Simulation summary

At the r2SCAN+rVV10 level, BaGeNi<sub>2</sub>Si (space group #38) shows a net magnetization of 0.0 Bohr magnetons per atom.